First-principles data

Q: What does r²SCAN give for Y3Ni3Ga8 [Cm, No. 8]?
A: The bulk modulus B0 is 96 GPa.

Q: What does r2SCAN+rVV10 give for Cu2CdGeSe3S [Cm, No. 8]?
A: The bulk modulus B0 is 70 GPa.